PBEsol run on GaBP2 in P-4m2, (001) plane strained biaxially by -1% finished: energy relative to the unstrained cell = 2.208 meV/atom, mean in-plane stress, positive in tension = -2.318 GPa
PBE run on ZrTi3O8 in P-4m2, -1.5% uniaxial strain along [001] finished: volume = 12.3 Å³/atom
LDA run on La2AlRuO6 in P4/mmm, lattice parameters set to La2TiRuO6 values finished: mean distance to the nearest neighbour = 2.072 Å, mean distance from the Al site to its 6 nearest neighbours = 1.915 Å
PBEsol run on Al3Ta3N8 in Pm finished: volume = 13.3 Å³/atom
PBE run on Pb3Se2Te in Immm finished: longest distance from Pb to its first shell of neighbours = 3.262 Å
PBEsol run on TaVO5 in Pmn21 finished: formation energy = -2.60 eV/atom
HSE06 run on Pb3ZrSn2O9 in P4mm finished: calculated band gap = 3.09 eV
PBEsol run on CoSb2 in Pa-3 finished: lowest optical phonon at the zone centre (negative if imaginary) = 45.17 cm⁻¹